Computed values

Q: What does r²SCAN+rVV10 give for a short-circuited metal-insulator-metal stack of Ir(110), monoclinic P21/c Hf0.5Zr0.5O2(001) and Ir(110) (8 cation planes thick, ordered alloy, clamped to the polar phase's lattice, twofold axis a along the polar phase's long axis, fcc Ir strained to fit the film, abrupt single-domain model, at the narrower of its two interfaces) (remark: not checked against measurements)?
A: The distance between the film's outermost cation plane and the first electrode plane is 2.65 Å, the interface-plane rumpling on the electrode side is 0.27 Å, the total Bader charge in the interface-side half of the electrode slab is -0.32 e/nm², the mean Bader charge q_Bader of the film's outermost O is -1.17 e and the z(outermost O) − z(outermost cations) in the film (z pointing outward) is 1.08 Å.

Q: What does HSE06 on r²SCAN+rVV10 geometries give for wurtzite ZnO alloyed with Be at 25% of the cation sites ((0001) film at -3% biaxial strain, one quasi-random Zn36Be12O48 cell, lowest unconstrained path found for polarization reversal in 48 formula units) (remark: not checked against measurements)?
A: The barrier height for polarization switching is 28.4 meV per formula unit.

Q: What does r²SCAN on HSE06 geometries give for the F_{i}–Nb_{Zr} pair in monoclinic ZrO2 (charge +1, spin 1/2, about C1 symmetry, nucleus: Nb with 7 O at 1.91 to 2.33 Å, part of the defect, 3.91 Å from the atom with the most spin) (remark: a lower, rearranged state exists)?
A: The N↑ − N↓ in the atom's Voronoi cell is 0.000 electrons.

Task: estimate the ωB97M-V/C-PCM//B3LYP-D4 result for TaO(OH)2-OTaO(OH)2 + NH2OH(aq) (Ta–O cleavage, attack via the etchant's O, Ta2O5 cluster model) (3 further explicit waters, etchant at 1 mol/L, a path on which the metal first binds the new group) (remark: this method missed its lab check; includes the metal's uptake of water; the metal may hold too few waters; forms with a further bridge, which can be much lower, were left out).
Answer: Gibbs free energy of the reactant complex relative to the separated reactants at 25 °C -115.3 kJ mol⁻¹, G_rel of the Ta–O bond-forming, H-transfer transition state TS1 (25 °C, zero at separated reactants) -110.9 kJ mol⁻¹, free energy of intermediate 1 (bond not yet cleaved, new ligand other than water bound to the metal) at 25 °C with respect to the separated reactants -163.3 kJ mol⁻¹, relative Gibbs energy of TS2 (hydrogen transfer, 25 °C, separated reactants as zero) -121.9 kJ mol⁻¹, second-intermediate free energy referenced to the free reactants (bond not yet broken, entering group other than water bonded to the metal, 25 °C) -124.2 kJ mol⁻¹ and free energy at 25 °C of the third activated complex (cleavage of the Ta-O bond) with the separated reactants taken as zero -88.8 kJ mol⁻¹

Task: estimate the HSE06+D3(BJ)//r²SCAN+rVV10 result for a 4-atom In cluster on β-Si3N4(10-10) with 4.5 NH2 and 4.5 NH per nm² (lowest form found, unreacted with the surface) (remark: the same calculation in r2SCAN+rVV10 missed its lab check).
Answer: cluster binding energy per atom vs. separated adatoms on the surface (positive = bound) 0.76 eV, energy released per atom on forming the adsorbed cluster from free gas-phase atoms (positive if exothermic) 1.82 eV and fragmentation energy, N → 2 + 2 atoms, both fragments adsorbed 1.84 eV

Q: What does HSE06 hybrid DFT give for N_{O} in rhombohedral perovskite LaAlO3 (net spin 1 μB at charge +2 and 2 μB at charge +1, in a metastable form at charge +1) (remark: one charge is never the lowest (negative U); a lower electronic state was found; from an extrapolated curve; such values missed their lab check)?
A: The Franck–Condon shift d_FC in charge state +1, from the geometry of charge state +2 is 1.39 eV and the S (q = +1, from the q = +2 geometry) is 53.

Q: What does HSE06 hybrid DFT give for Na_{C} in diamond (C) (charge 0, spin 3/2, about Td symmetry)?
A: The total spin population on the C atoms is 2.85 electrons and the total spin population on the Na atoms is 0.15 electrons.

Q: What does r²SCAN+rVV10//rev-vdW-DF2 give for CCF adsorbed on Ir(100) (remark: the same calculation in rev-vdW-DF2 missed its lab check)?
A: The ΔE_form with CH4, HF and H2 gases as the energy reference is 2.78 eV.

Q: What does optB88-vdW//rev-vdW-DF2 give for Si2H6 on Ni/Si-terminated NiSi(111) with 0.6 iPr-dad nm⁻² preadsorbed (1.54 nm² cell, iPr-dad: 1,4-diisopropyl-1,4-diazabutadiene) (remark: the same calculation in rev-vdW-DF2 missed its lab check on clean surfaces; an adsorbed state may be short-lived)?
A: The E_ads (negative if bound) is -0.38 eV.

Task: estimate the optB86b-vdW on r²SCAN geometries result for Zn migration by the vacancy mechanism in Ta2N (P-31m) (on Ta's site, paired with a vacancy of Ta) (remark: not checked against measurements).
Answer: impurity–vacancy binding energy (positive if attractive) 0.23 eV

Q: What does optB88-vdW on rev-vdW-DF2 geometries give for an ordered monolayer of the thiol C12H26S (R-SH → RS* + ½ H2, R = dodecyl) on bare (100)-oriented TiC surface (5.36 molecules per nm², 1 per cell) (remark: not checked against measurements; noisy by about 0.05 eV)?
A: The work function of the bare surface is 4.69 eV.

Task: estimate the HSE06 on r²SCAN+rVV10 geometries result for strontium and germanium co-doped zinc blende GaN, 16.7 at.% Sr and 16.7 at.% Ge on the cation sublattice (stress-free, one quasi-random Ga32Sr8Ge8N48 cell) (remark: not checked against measurements).
Answer: total energy difference with respect to the wurtzite phase 46.3 meV per formula unit

Q: What does r²SCAN+rVV10 give for a C atom (in C2H5Al; bonded to 2 H, C and Al) of the adsorbed product of the step O-H* + O-AlEt2* → (O)2AlEt* + C2H6 (earlier: AlEt3 monomer binds at O-H and loses Et as C2H6) on amorphous InGaZnO4 surface with OH at an areal density of 6.9 nm⁻² (coverage 0.86 per nm²) (remark: one small patch, and a learned potential made the glass; the surface is metastable, as it has a lower form; the product may have lower forms)?
A: The r(C-H) is 1.10 Å, the C–C bond length is 1.54 Å, the r(C-Al) is 1.97 Å and the height z (z = 0 at the top heavy atom of the adsorbate-free surface) is 1.1 Å.

Task: estimate the LAK result for H_i in a supercell of a-SiO2 between TaN(001) electrode slabs with an added 4.0 O per nm² (3.2 Å inside the electrode from interface 1, 8.0×10¹³ per cm²) (remark: one site in one model).
Answer: net Bader charge of the H atom -0.56 e

Task: estimate the binary-encounter-Bethe (BEB) theory on G0W0 levels//ωB97X-D3(BJ) result for gaseous Ru(NH3) (name: ammineruthenium) (remark: not checked against measurements; a ground state's spin is unsure).
Answer: total ionization cross section at an incident electron energy of 50 eV 12.0 Å², total ionization cross section at an incident electron energy of 70 eV 12.1 Å², total ionization cross section at an incident electron energy of 100 eV 11.4 Å², total ionization cross section at an incident electron energy of 200 eV 8.86 Å², total ionization cross section at an incident electron energy of 500 eV 5.19 Å² and total ionization cross section at an incident electron energy of 1000 eV 3.14 Å²

Task: estimate the r2SCAN meta-GGA result for a hydroxyl's H at an O vacancy holding two H (charge +2) in Ga-Zn-O in the amorphous phase (Ga:Zn at. ratio 2:1) (remark: such values missed their lab check, which had only other elements; a learned potential made the glass; some sites include a lasting rearrangement of the glass).
Answer: magnitude of the ²H NQCC C_Q, 8-site average 0.251 MHz, ²H C_Q magnitude (min. of 8 sites) 0.179 MHz, largest absolute ²H quadrupole coupling constant C_Q among 8 sites 0.288 MHz and standard deviation (1σ) of the magnitude of the ²H quadrupolar coupling constant C_Q over 8 sites 0.040 MHz

Q: What does harmonic transition-state theory on rev-vdW-DF2 give for the reaction Rh(EtCp)(chd)* → Rh(cyclo[C(CHCH3)CHCHCHCH])(chd)* + H* on Rh(211) precovered with 1.1 (EtCp) per nm² (1.78 nm² cell, chd: 1,3-cyclohexadiene) (remark: this method missed its lab check on clean surfaces' barriers; DFT didn't follow the whole path; may be too fast, as any rise to the separated fragments isn't counted)?
A: The log10 of the reactive sticking probability at 300 °C, assuming no blocking by the layer is 0.0.

Q: What does RPBE give for diffusion of the pair of substitutional Ti and a vacancy on Rh sites along the Σ5 (310)[001] symmetric tilt grain boundary in CsCl-type RhAl (remark: not checked against measurements; not relaxed in its magnetic state)?
A: The E_seg relative to the same defect in bulk RhAl (negative = bound) is -1.52 eV.

Task: estimate the transition-state theory on r²SCAN on r²SCAN+rVV10 geometries result for one N2 molecule in amorphous phase of Ga2O3 (remark: not checked against measurements; a learned potential made the glass; for the intact gas, which may also react with the glass; uncertain by an order of magnitude or more; a real film may be far more permeable; in some cells one of the path's saddles is unconfirmed, so the barrier may be too low, or a lower path may be missing, or the barrier is only a lower bound for its path).
Answer: median log10 gas permeability over 5 cells (mol·m⁻¹·s⁻¹·Pa⁻¹, dilute limit, 25 °C) -91.8, median log10 gas permeability over 5 cells (mol·m⁻¹·s⁻¹·Pa⁻¹, dilute limit, 200 °C) -63.6 and median log10 gas permeability over 5 cells (mol·m⁻¹·s⁻¹·Pa⁻¹, dilute limit, 400 °C) -49.3

Q: What does r2SCAN meta-GGA give for wurtzite GaN with As on 4.17% of the anion sites (stress-free, Ga48N46As2 cell, single domain) (remark: not checked against measurements)?
A: The e33 is 0.73 C/m2, the e31 is -0.36 C/m2, the e15 is -0.25 C/m2 and the e31,f is -0.53 C/m2.

Q: What does r²SCAN+rVV10//rev-vdW-DF2 give for Si3H8 on the Si-terminated (10-12) surface of TaSi2 precovered with 7.9 Br/nm² (1.53 nm² cell) (remark: the same calculation in rev-vdW-DF2 missed its lab check on clean surfaces; the surface itself rearranges; an adsorbed state may be short-lived; it may split as it lands; the layer has a lower arrangement that the search missed; may include a further rebuilding of the surface; the clean surface was searched harder than the layer; it binds differently on the clean surface)?
A: The change in E_ads with respect to the pristine surface (positive = less strongly bound) is 0.82 eV.

Task: estimate the HISS result for a regular Si atom (as a self-trapping site) near the interface of amorphous SiO2 on amorphous InGaZnO4 (0.1 Å into the amorphous InGaZnO4 from interface 2, at a site bonded to 4 O, Fermi level at the VBM of amorphous InGaZnO4) (remark: one site in one model; not checked against measurements).
Answer: formation energy from the neutral site as built, charge 0 0.00 eV

Task: estimate the DLPNO-CCSD(T)/CBS//B3LYP-D4 plus ωB97M-V/SMD solvation result for Si–O bond cleavage in Si(OH)3-OH by H2O in the aqueous phase (4 further explicit waters, in pure water, associative path) (remark: this method missed its lab check).
Answer: ΔG‡(25 °C, largest rise from reactants or any earlier minimum) 97.7 kJ mol⁻¹ and log10 k (Eyring, per bond, k in s⁻¹, 25 °C, pure water) -4.3

Task: estimate the PBE0-D3(BJ)//ωB97X-D3(BJ) result for the VCl4·HN(CH3)2 adduct preceding gas-phase protolysis to V(N(CH3)2)Cl3 and HCl (doublet) (remark: not checked against measurements).
Answer: relative enthalpy ΔH at 298 K (isolated reactants taken as zero) -84.9 kJ mol⁻¹